Q: What does PBEsol give for a neutral vacancy on the phosphorus sublattice in CoP2O7 [C2] (relative to the pure elements, supercell of 30 atoms) (remark: doubtful)?
A: The formation energy is 11.3 eV.

Task: estimate the MACE-MPA-0 (machine-learned potential) result for neutral magnesium on the tin site (site 3 of 4) in a sheet of ZnSn4MgO6 (relative to the pure elements, supercell of 36 atoms).
Answer: formation energy -2.1 eV

Task: estimate the PET-OMat-S (machine-learned potential) result for a neutral vacancy on the molybdenum sublattice in MoTa2HfC4 [I-4m2] (relative to the pure elements, supercell of 32 atoms).
Answer: formation energy 2.6 eV

Task: estimate the r2SCAN result for a neutral vacancy on the carbon sublattice (site 4 of 4) in AlMoNb2C2 [P3m1] (relative to the pure elements, supercell of 48 atoms) (remark: doubtful).
Answer: formation energy 0.0 eV